{"formula": "CeMo2CSi2", "sg": "#123", "case": "+1.5% (110) biaxial strain, out-of-plane dimension fixed", "xc": "DFT-PBEsol", "remark": "doubtful", "D(E) averaged from about 0.2 eV below to about 0.2 eV above E_F [states/eV per atom]": 0.849}
{"formula": "Al3GaO6", "sg": "R-3", "xc": "MACE-MPA-0 (machine-learned potential)", "cell volume per atom [Å³ per atom]": 9.0}
{"formula": "KFeSSe", "sg": "#9", "case": "biaxially strained by +1.2% in the (001) plane", "xc": "DFT-PBE", "remark": "not the ground state", "longest Se–neighbour distance in the first coordination sphere [Å]": 2.343, "out-of-plane strain normal to (001) [%]": -0.450}
{"formula": "ZrTi2N2O", "sg": "#107", "case": "biaxially strained by +0.5% in the (100) plane", "xc": "DFT-r2SCAN", "D(E) averaged from about 0.2 eV below to about 0.2 eV above E_F [states/eV per atom]": 0.483, "E(ε) − E(0) [meV atom⁻¹]": 0.674, "average of the two in-plane principal stresses (tension taken as positive) [GPa]": 1.987}
{"formula": "A15 Nb3Si", "xc": "DFT-r2SCAN", "Hill shear modulus [GPa]": 79.30, "Young's modulus (Voigt–Reuss–Hill average) [GPa]": 208.7, "elastic tensor component C11 [GPa]": 312.8, "elastic tensor component C12 [GPa]": 126.4, "elastic tensor component C44 [GPa]": 71.19, "polycrystalline Poisson's ratio ν (Hill average)": 0.316}
{"formula": "Cs3RbF4", "sg": "Cmmm", "case": "-0.75% uniaxial strain along [100]", "xc": "DFT-PBE", "longest Rb–neighbour distance in the first coordination sphere [Å]": 2.958, "mean transverse strain ε_trans [%]": 0.232}
{"formula": "wurtzite GaN", "sg": "P63mc", "case": "+1.5% uniaxial strain along [11-20], other dimensions held", "xc": "PET-OMat-S (machine-learned potential)", "wavenumber of the lowest-lying optical phonon at the Brillouin zone centre (negative if imaginary) [cm-1]": 147.4}
{"formula": "MgRu6As2P2", "sg": "#38", "xc": "PET-MAD-S 1.6 (machine-learned potential)", "enthalpy of formation [eV per atom]": -0.43}